First-principles data

r2SCAN gives Ru [P63/mmc] (under a constant hydrostatic pressure of 4 GPa, in tension along [2-1-10], other stresses relaxed, stress and strain counted from the hydrostatic state) (remark: not checked against measurements) an ideal tensile strength (first peak of the true stress) of 32.4 GPa and an engineering tensile strain at the peak stress of 12.5 %. PBEsol predicts that TiSi₂ (titanium disilicide) [Fddd] (C54 cell with b < a < c, [001] tension with full relaxation of lateral and shear stresses) (remark: the same calculation in r2SCAN missed its lab check; in r2SCAN an instability sets in before the peak) has an ideal tensile strength (first peak of the true stress) of 31.8 GPa.